* Ag2GeTeO6 (P-31c): DFT-r2SCAN electron effective mass for density of states calculations 0.26 m_e, 300 K effective density of conduction-band states N_C 3.4e+18 cm⁻³, splitting between the lowest and second-lowest conduction bands 1.63 eV, hole mass 2.1 m_e, density of states effective mass of holes 5.3 m_e, effective density of states for holes at T = 300 K 3.1e+20 cm⁻³
* Ba3Co2RuO9 (Cm, no. 8): r²SCAN+U electron effective mass for density of states calculations 16 m_e, 300 K effective density of conduction-band states N_C 1.7e+21 cm⁻³, energy separation to the next conduction band of the same spin 0.16 eV, hole mass 30 m_e, density of states effective mass of holes 16 m_e, effective density of states for holes at T = 300 K 1.6e+21 cm⁻³
* C16H12Cl2O2 (P-1, no. 2): r²SCAN+rVV10 electron effective mass for density of states calculations 9.4 m_e, 300 K effective density of conduction-band states N_C 7.2e+20 cm⁻³, splitting between the lowest and second-lowest conduction bands 0.01 eV, hole mass 8.4 m_e, density of states effective mass of holes 8.5 m_e, effective density of states for holes at T = 300 K 6.3e+20 cm⁻³
* C12H17N4O6P (Pmn21): r²SCAN+rVV10 electron effective mass for density of states calculations 3.9 m_e, 300 K effective density of conduction-band states N_C 1.9e+20 cm⁻³, splitting between the lowest and second-lowest conduction bands 0.00 eV, hole mass 19 m_e, density of states effective mass of holes 12 m_e, effective density of states for holes at T = 300 K 1e+21 cm⁻³
* C18H12Cl4 (P21/c): r²SCAN+rVV10 electron effective mass for density of states calculations 3.6 m_e, 300 K effective density of conduction-band states N_C 1.7e+20 cm⁻³, splitting between the lowest and second-lowest conduction bands 0.00 eV, hole mass 7.1 m_e, density of states effective mass of holes 5.9 m_e, effective density of states for holes at T = 300 K 3.6e+20 cm⁻³
* C6H4Br2O2S (Cc, no. 9): r²SCAN+rVV10 electron effective mass for density of states calculations 1.7 m_e, 300 K effective density of conduction-band states N_C 5.4e+19 cm⁻³, splitting between the lowest and second-lowest conduction bands 0.13 eV, hole mass 9.3 m_e, density of states effective mass of holes 7.1 m_e, effective density of states for holes at T = 300 K 4.7e+20 cm⁻³
* Al2SbP (I-42d, no. 122): r²SCAN+rVV10 electron effective mass for density of states calculations 0.57 m_e, 300 K effective density of conduction-band states N_C 1.1e+19 cm⁻³, splitting between the lowest and second-lowest conduction bands 0.00 eV, hole mass 0.59 m_e, density of states effective mass of holes 0.80 m_e, effective density of states for holes at T = 300 K 1.8e+19 cm⁻³
* Rb2(PF6)Cl (C2/m): DFT-r2SCAN electron effective mass for density of states calculations 0.53 m_e, 300 K effective density of conduction-band states N_C 9.6e+18 cm⁻³, splitting between the lowest and second-lowest conduction bands 2.13 eV, hole mass 48 m_e, density of states effective mass of holes 32 m_e, effective density of states for holes at T = 300 K 4.6e+21 cm⁻³
* Na3Y3PtO8 (R-3m, no. 166): DFT-r2SCAN electron effective mass for density of states calculations 1.9 m_e, 300 K effective density of conduction-band states N_C 6.3e+19 cm⁻³, splitting between the lowest and second-lowest conduction bands 0.80 eV, hole mass 3.0 m_e, density of states effective mass of holes 8.6 m_e, effective density of states for holes at T = 300 K 6.4e+20 cm⁻³
* Rb5Nb2S4Br9 (Immm, no. 71): r²SCAN+rVV10 electron effective mass for density of states calculations 7.4 m_e, 300 K effective density of conduction-band states N_C 5e+20 cm⁻³, splitting between the lowest and second-lowest conduction bands 0.09 eV, hole mass 3.0 m_e, density of states effective mass of holes 7.1 m_e, effective density of states for holes at T = 300 K 4.8e+20 cm⁻³
* Ra2MgAs2 (Ibam, no. 72): r²SCAN+rVV10 electron effective mass for density of states calculations 0.45 m_e, 300 K effective density of conduction-band states N_C 7.5e+18 cm⁻³, splitting between the lowest and second-lowest conduction bands 0.19 eV, hole mass 0.50 m_e, density of states effective mass of holes 0.61 m_e, effective density of states for holes at T = 300 K 1.2e+19 cm⁻³
* Rb4AgI2Br (P2/m, no. 10): r²SCAN+rVV10 electron effective mass for density of states calculations 1.3 m_e, 300 K effective density of conduction-band states N_C 3.8e+19 cm⁻³, splitting between the lowest and second-lowest conduction bands 0.69 eV, hole mass 2.4 m_e, density of states effective mass of holes 5.0 m_e, effective density of states for holes at T = 300 K 2.8e+20 cm⁻³